DFT results

W2Al [P-3m1], (11-20) surface plane, 13.3-Å-thick slab | r2SCAN+SOC | E_vac − E_F 4.9 eV
ordered PtS1.5Se0.5, Te substitutional on S (site 1 of 3) in a sheet, 16.7% Te substitution | PBEsol (remark: doubtful) | VBM depth below vacuum 5.5 eV
Ba2Pd6SiAs [R-3m], (11-20) surface plane, 10.0-Å-thick slab | PBEsol | E_vac − E_F 3.9 eV
HfS2 [Fd-3m], (001) surface plane, 12.8-Å-thick slab | HSE06 | computed lowest direct bandgap 1.529 eV